First-principles data

r2SCAN+rVV10 predicts that C16H19NO2S in P-1 has an energy spacing of the two uppermost valence bands of 0.05 eV.
r2SCAN+rVV10 gives Rb$_{3}$Na$_{2}$I$_{3}$Cl$_{2}$ in I4/mmm an energy spacing of the two uppermost valence bands of 0.00 eV.
r2SCAN+rVV10 predicts that Sn3Se2I2 in C2/m has an energy spacing of the two uppermost valence bands of 0.91 eV.
r2SCAN+rVV10 predicts that C$_{10}$H$_{13}$NO$_{4}$ in P-1 has an energy spacing of the two uppermost valence bands of 0.08 eV.